Calculated properties

| Compound | Case | Functional | Remark | Infrared intensity (per cell, field normal to the surface) [km/mol] |
|---|---|---|---|---|
| low-cristobalite SiO₂(101) (single-silanol coverage: 4.9 nm⁻²) | band of the bend of OH bonded to Si (mixed with the Si-O stretch of OH bonded to Si; the higher in wavenumber of 2 such; one mode per cell) at the reacting site before the step O-HfCl3* + NH3 → O-HfCl2(NH2)* + HCl (earlier: HfCl4 binds at O-H and loses Cl as HCl), slab model with a cell area of 1.6 nm² | PBEsol | not checked against measurements | 57 |